Computed values

r2SCAN+SOC predicts that FeNiGe₄ (space group I4/mcm, no. 140) has a mL(Fe) with spins along the c direction of 0.046 Bohr magnetons and a mL(Fe) with spins along the a direction of 0.041 Bohr magnetons. GW (G0W0@HSE06) gives Ag₂CuPTe₄ (space group I4̄, no. 82) a calculated minimum vertical gap between the valence and conduction bands of 0.71 eV. HSE gives Te incorporated on the Sb sublattice (TeSb) in RhSbS₃ (space group Pnma, no. 62) (remark: further charges may be stable) an ε(1+/1-) − Ev of 0.64 eV and an Ec − ε(1+/1-) of 0.60 eV. r²SCAN gives CuAu-ordered Ga₀.₅Al₀.₅N a root-mean-square displacement of gallium along the c axis at 298 K of 0.056 angstrom, a √⟨u_⊥c²⟩ of Ga at 298 K of 0.056 angstrom, a root-mean-square displacement of aluminum along the c axis at 298 K of 0.057 angstrom, a √⟨u_⊥c²⟩ of Al at 298 K of 0.056 angstrom, a root-mean-square displacement of nitrogen along the c axis at 298 K of 0.060 angstrom and a √⟨u_⊥c²⟩ of N at 298 K of 0.060 angstrom. r²SCAN gives Ba2SrZn2 (space group Cmmm) a N(EF) of 0.73 per eV per atom. r²SCAN predicts that La₄IrZn₃ (space group P4/mmm, no. 123) has an intraband plasma frequency of 3.54 eV, an rms Fermi velocity ⟨v_F²⟩^(1/2) of 3.79 ×10⁵ m/s, a figure of merit ρ0λ of 16.1 ×10⁻¹⁶ Ω m², an ωp,min of 2.88 eV, a maximum plasma frequency of 3.82 eV and a best-axis ρλ of 13.8 ×10⁻¹⁶ Ω m². r2SCAN+SOC predicts that Sc₂MnGe₂ (space group P4/mbm, no. 127) has a MAE density of 0.34 MJ/m³ and a magnetocrystalline anisotropy energy of 0.19 meV per magnetic atom. r²SCAN predicts that TiAuGa (space group P6₃/mmc, no. 194) has an antiferromagnetic transition temperature of 148 K, a maximum spin-wave velocity of 49 km s⁻¹ and a magnon velocity (minimum) of 21 km s⁻¹. r²SCAN predicts that Y₂Au₂Zn₃ (space group C2/m, no. 12) has an electric field gradient Vzz at Au of 14.5 ×10²¹ V/m², a (Vxx − Vyy)/Vzz at the Au site of 0.55, a magnitude of the Au quadrupole coupling constant of 191 MHz and a maximum gold nuclear quadrupole resonance (NQR) frequency of 100 MHz. r²SCAN predicts that Co₂CrS₄ (space group Imma, no. 74) has a θCW of -307 K. r2SCAN+rVV10 predicts that Sr₂SiSe₄ (space group Ama2, no. 40) has an RMS atomic displacement (Sr, a axis, 298 K) of 0.150 angstrom, an RMS atomic displacement (Sr, b axis, 298 K) of 0.129 angstrom, a root-mean-square displacement of strontium along the c axis at 298 K of 0.137 angstrom, an RMS atomic displacement (Si, a axis, 298 K) of 0.099 angstrom, an RMS atomic displacement (Si, b axis, 298 K) of 0.105 angstrom and a root-mean-square displacement of silicon along the c axis at 298 K of 0.098 angstrom. r²SCAN gives the 197Au Mössbauer spectrum of CaAuF4 (space group I4/mcm) a quadrupolar splitting for Au of -0.73 mm/s, an electric field gradient Vzz at Au of -6.27 ×10²¹ V/m² and a (Vxx − Vyy)/Vzz at the Au site of 0.76.